Computed values

r²SCAN with HSE06 band edges run on LaV2O6(IO3) (Pbcm), interstitial O (remark: further charges may be stable) finished: transition level ε(+2/+4) measured from the VBM = 1.02 eV, transition level ε(+2/+4) measured down from the CBM = 2.93 eV, transition level ε(0/+2) measured from the VBM = 1.07 eV, transition level ε(0/+2) measured down from the CBM = 2.88 eV, transition level ε(−2/0) measured from the VBM = 2.76 eV, transition level ε(−2/0) measured down from the CBM = 1.19 eV
r²SCAN+rVV10 with HSE06 band edges run on monoclinic Mg2Cd2TeSe3 (C2, No. 5), V_Cd finished: transition level ε(−2/−1) measured from the VBM = 1.59 eV, transition level ε(−2/−1) measured down from the CBM = 0.79 eV
r²SCAN run on aluminum nitride (AlN), (S_N + N_i) complex (remark: the host may rearrange around S_N–N_i(-2)) finished: transition level ε(−2/0) measured from the VBM = 3.93 eV
HSE run on cubic Hg3Se2Cl2 (I213, No. 199), V_Se finished: transition level ε(0/+2) measured from the VBM = 1.69 eV, transition level ε(0/+2) measured down from the CBM = 1.20 eV, transition level ε(−2/0) measured from the VBM = 2.69 eV, transition level ε(−2/0) measured down from the CBM = 0.20 eV
HSE run on monoclinic Pt2SnS6 (C2/m, No. 12), V_Pt finished: transition level ε(+1/+2) measured from the VBM = 0.33 eV, transition level ε(+1/+2) measured down from the CBM = 1.60 eV, transition level ε(0/+1) measured from the VBM = 0.58 eV, transition level ε(0/+1) measured down from the CBM = 1.35 eV, transition level ε(−2/0) measured from the VBM = 1.61 eV, transition level ε(−2/0) measured down from the CBM = 0.32 eV
HSE run on triclinic Ba3Al4O9 (P-1, No. 2), K_Ba, site 2i at 0.3 0.22 0.46 (remark: further charges may be stable) finished: transition level ε(−1/0) measured from the VBM = 0.91 eV, transition level ε(−1/0) measured down from the CBM = 4.51 eV
r²SCAN+rVV10 with HSE06 band edges run on rhombohedral CdInPSe (R3m, No. 160), F_Se (remark: further charges may be stable) finished: transition level ε(−1/+1) measured from the VBM = 1.35 eV, transition level ε(−1/+1) measured down from the CBM = 0.01 eV
r²SCAN+rVV10 with HSE06 band edges run on monoclinic Zn2TeSe (Cm, No. 8), N_Se, site 2a at 0.18 0 0.05 finished: transition level ε(−1/0) measured from the VBM = 0.05 eV, transition level ε(−1/0) measured down from the CBM = 2.05 eV
r²SCAN with HSE06 band edges run on orthorhombic SrMgSi (Pnma, No. 62), N_Si finished: transition level ε(0/+1) measured from the VBM = 0.24 eV, transition level ε(0/+1) measured down from the CBM = 0.11 eV
r²SCAN with HSE06 band edges run on monoclinic Cu2Ga2TeS3 (C2, No. 5), V_Te (remark: further charges may be stable) finished: transition level ε(0/+2) measured from the VBM = 0.31 eV, transition level ε(0/+2) measured down from the CBM = 1.46 eV, transition level ε(−1/0) measured from the VBM = 1.40 eV, transition level ε(−1/0) measured down from the CBM = 0.37 eV, transition level ε(−2/−1) measured from the VBM = 1.62 eV, transition level ε(−2/−1) measured down from the CBM = 0.15 eV
HSE run on cubic hafnium(IV) nitride, V_N (remark: further charges may be stable) finished: transition level ε(+2/+3) measured from the VBM = 0.60 eV, transition level ε(+2/+3) measured down from the CBM = 1.35 eV, transition level ε(+1/+2) measured from the VBM = 0.88 eV, transition level ε(+1/+2) measured down from the CBM = 1.06 eV, transition level ε(0/+1) measured from the VBM = 1.95 eV, transition level ε(0/+1) measured down from the CBM = 0.00 eV
DD-RSH-CAM run on tetragonal silicon diselenide (SiSe2) (I-42d, No. 122), F_Se finished: transition level ε(0/+1) measured from the VBM = 1.76 eV, transition level ε(0/+1) measured down from the CBM = 1.93 eV, transition level ε(−1/0) measured from the VBM = 2.28 eV, transition level ε(−1/0) measured down from the CBM = 1.41 eV